Calculated properties

Compound & Case & Theory & Remark & sum of the two in-plane components of the infrared intensity per cell [km/mol] \\
\hline
α-cristobalite SiO2(101) with 4.9 single silanols per nm² & band of the O-C stretch of CH3 bonded to O (the 2nd highest in wavenumber of 3 such; one mode per cell) at the reacting site after the step O-H* + Hf(OMe)4 → O-Hf(OMe)3* + MeOH, 1.6 nm² cell & DFT-PBEsol & not checked against measurements; the product may have lower forms; rough, from few k-points & 220 \\